{"compound": "Sr2AuCu intermetallic", "space_group": "#11", "system": "(010) facet, 8.9 Å thick film", "method": "PBEsol", "density of states within about 0.2 eV of the Fermi level [states/eV per atom]": 0.499}
{"compound": "WPt3", "space_group": "Pmmn", "system": "(100) surface, 6.8 Å film", "method": "HSE06", "density of states within about 0.2 eV of the Fermi level [states/eV per atom]": 0.541}
{"compound": "BaPd2Au intermetallic", "space_group": "#166", "method": "r2SCAN+SOC", "density of states within about 0.2 eV of the Fermi level [states/eV per atom]": 0.339, "mean Fermi velocity [10⁵ m/s]": 8.222}
{"compound": "Ti4FePd3 intermetallic", "space_group": "#123", "method": "HSE12s", "density of states within about 0.2 eV of the Fermi level [states/eV per atom]": 0.662}
{"compound": "Sr5Mg intermetallic", "system": "(10-10) surface slab, thickness ≈ 12 Å, indexed as {11-20} in the underlying hexagonal cell", "method": "PBEsol", "remark": "doubtful", "density of states within about 0.2 eV of the Fermi level [states/eV per atom]": 1.013}
{"compound": "hafnium gallium carbide Hf2GaC", "space_group": "#166", "system": "(11-20) facet, 8.1 Å thick film", "method": "PBEsol", "density of states within about 0.2 eV of the Fermi level [states/eV per atom]": 0.581}
{"compound": "dysprosium titanium germanide DyTiGe", "system": "(001) surface slab, thickness ~8 Å, Lu replacing the outermost Dy atoms", "method": "rev-vdW-DF2+U", "density of states within about 0.2 eV of the Fermi level [states/eV per atom]": 0.724}
{"compound": "iridium silicide Ir3Si", "space_group": "#140", "system": "(101) facet, 8.7 Å thick film", "method": "PBEsol", "density of states within about 0.2 eV of the Fermi level [states/eV per atom]": 0.797}
{"compound": "cesium ruthenium arsenide CsRu2As2", "space_group": "#139", "system": "(101) facet, 3.9 Å thick film", "method": "PBEsol", "remark": "doubtful", "density of states within about 0.2 eV of the Fermi level [states/eV per atom]": 1.030}
{"compound": "CaPtAl", "space_group": "Pbcm", "system": "(010) surface, 15.1 Å film", "method": "r2SCAN", "density of states within about 0.2 eV of the Fermi level [states/eV per atom]": 0.342}
{"compound": "ZrCuSn intermetallic", "space_group": "#62", "system": "(010) facet, 6.5 Å thick film", "method": "r2SCAN", "density of states within about 0.2 eV of the Fermi level [states/eV per atom]": 0.709}
{"compound": "RhNiP", "space_group": "P-62m", "system": "(10-10) surface, 20.4 Å film", "method": "vdW-DF3-opt1", "density of states within about 0.2 eV of the Fermi level [states/eV per atom]": 0.545}